Calculations on an O vacancy with added H and OH near the interface of SiO2 on Si(001) (model 3) (Si side of interface 1, d = 0.3 Å) with r2SCAN meta-GGA (remark: one site in one model; this method missed its lab check) yield a bond length O-H (q = 0) of 0.967 Å, an ω_e of the O-H stretch, charge state 0 of 3726 cm^-1, an anharmonic O-H stretch wavenumber, charge state 0 of 3542 cm^-1, a harmonic O–deuterium stretch wavenumber, q = 0 of 2713 cm^-1 and an anharmonic O-D stretching frequency, charge state 0 of 2614 cm^-1.